Simulation summary

r2SCAN predicts that Cs2Al2Sb2O7 (P-3m1, #164) has an average on-site harmonic force constant for cesium of 47 N/m, an average on-site harmonic force constant for aluminum of 448 N/m, an average on-site harmonic force constant for antimony of 382 N/m and an average on-site harmonic force constant for oxygen of 244 N/m.
r2SCAN gives SrRuIrO6 (P312) an average on-site harmonic force constant for strontium of 80 N/m, an average on-site harmonic force constant for ruthenium of 548 N/m, an average on-site harmonic force constant for iridium of 665 N/m and an average on-site harmonic force constant for oxygen of 206 N/m.
r2SCAN predicts that calcite-type ScBO3 has an average on-site harmonic force constant for scandium of 231 N/m, an average on-site harmonic force constant for boron of 609 N/m and an average on-site harmonic force constant for oxygen of 325 N/m.
r²SCAN+rVV10 predicts that ordered GeSe1.5S0.5 (Cm, #8) has an average on-site harmonic force constant for germanium of 236 N/m, an average on-site harmonic force constant for selenium of 128 N/m and an average on-site harmonic force constant for sulfur of 143 N/m.
r²SCAN+rVV10 predicts that beta-FeSe (P4/nmm) has an average on-site harmonic force constant for iron of 140 N/m and an average on-site harmonic force constant for selenium of 134 N/m.
r2SCAN gives chalcopyrite AgAlS2 an average on-site harmonic force constant for silver of 44 N/m, an average on-site harmonic force constant for aluminum of 203 N/m and an average on-site harmonic force constant for sulfur of 156 N/m.
r²SCAN+rVV10 gives CsCl-type RbCl an average on-site harmonic force constant for rubidium of 32 N/m and an average on-site harmonic force constant for chlorine of 34 N/m.
r²SCAN+U gives CuCoFeF6 (P4_2nm, #102) an average on-site harmonic force constant for copper of 178 N/m, an average on-site harmonic force constant for cobalt of 205 N/m, an average on-site harmonic force constant for iron of 203 N/m and an average on-site harmonic force constant for fluorine of 104 N/m.
r2SCAN predicts that Ag2MgSiS4 (I-42m, #121) has an average on-site harmonic force constant for silver of 48 N/m, an average on-site harmonic force constant for magnesium of 95 N/m, an average on-site harmonic force constant for silicon of 284 N/m and an average on-site harmonic force constant for sulfur of 152 N/m.
r2SCAN predicts that V4Co5Sb5 (I-4) has an average on-site harmonic force constant for vanadium of 184 N/m, an average on-site harmonic force constant for cobalt of 220 N/m and an average on-site harmonic force constant for antimony of 216 N/m.
r²SCAN+U gives KFe(SO4)2 (C2/m, #12) an average on-site harmonic force constant for potassium of 31 N/m, an average on-site harmonic force constant for iron of 254 N/m, an average on-site harmonic force constant for sulfur of 1216 N/m and an average on-site harmonic force constant for oxygen of 367 N/m.
r2SCAN predicts that SrPtIn2 (Cmcm, #63) has an average on-site harmonic force constant for strontium of 65 N/m, an average on-site harmonic force constant for platinum of 97 N/m and an average on-site harmonic force constant for indium of 85 N/m.
r2SCAN predicts that SiPN3 (P2_1, #4) has an average on-site harmonic force constant for silicon of 598 N/m, an average on-site harmonic force constant for phosphorus of 795 N/m and an average on-site harmonic force constant for nitrogen of 488 N/m.
r2SCAN predicts that BiZn2SbO6 (R3) has an average on-site harmonic force constant for bismuth of 178 N/m, an average on-site harmonic force constant for zinc of 166 N/m, an average on-site harmonic force constant for antimony of 552 N/m and an average on-site harmonic force constant for oxygen of 190 N/m.
r2SCAN gives Li2CeN2 (P-3m1, #164) an average on-site harmonic force constant for lithium of 70 N/m, an average on-site harmonic force constant for cerium of 260 N/m and an average on-site harmonic force constant for nitrogen of 123 N/m.
r²SCAN+rVV10 predicts that Rb2CuTaSe4 (Fddd, #70) has an average on-site harmonic force constant for rubidium of 24 N/m, an average on-site harmonic force constant for copper of 75 N/m, an average on-site harmonic force constant for tantalum of 387 N/m and an average on-site harmonic force constant for selenium of 126 N/m.
r²SCAN+rVV10 predicts that K2LiInBi2 (Ibam) has an average on-site harmonic force constant for potassium of 25 N/m, an average on-site harmonic force constant for lithium of 26 N/m, an average on-site harmonic force constant for indium of 83 N/m and an average on-site harmonic force constant for bismuth of 68 N/m.
r2SCAN predicts that Sr2AgCuO4 (P4/mmm, #123) has an average on-site harmonic force constant for silver of 169 N/m, an average on-site harmonic force constant for strontium of 104 N/m, an average on-site harmonic force constant for copper of 264 N/m and an average on-site harmonic force constant for oxygen of 115 N/m.
r2SCAN gives Cr2VS4 (Cm, #8) an average on-site harmonic force constant for chromium of 161 N/m, an average on-site harmonic force constant for vanadium of 154 N/m and an average on-site harmonic force constant for sulfur of 154 N/m.
r²SCAN+rVV10 gives BiSb3Se6 (P2_1/m, #11) an average on-site harmonic force constant for bismuth of 74 N/m, an average on-site harmonic force constant for antimony of 94 N/m and an average on-site harmonic force constant for selenium of 78 N/m.
r²SCAN+rVV10 gives NdTeCl (P4/nmm) an average on-site harmonic force constant for neodymium of 99 N/m, an average on-site harmonic force constant for tellurium of 85 N/m and an average on-site harmonic force constant for chlorine of 83 N/m.
r2SCAN gives LiGdO2 (Pnma, #62) an average on-site harmonic force constant for lithium of 79 N/m, an average on-site harmonic force constant for gadolinium of 233 N/m and an average on-site harmonic force constant for oxygen of 145 N/m.
r2SCAN gives Ta4FeP (P4/mcc, #124) an average on-site harmonic force constant for tantalum of 188 N/m, an average on-site harmonic force constant for iron of 155 N/m and an average on-site harmonic force constant for phosphorus of 189 N/m.
r²SCAN+rVV10 gives Ga2TeS2 (I4_1md, #109) an average on-site harmonic force constant for gallium of 169 N/m, an average on-site harmonic force constant for tellurium of 103 N/m and an average on-site harmonic force constant for sulfur of 157 N/m.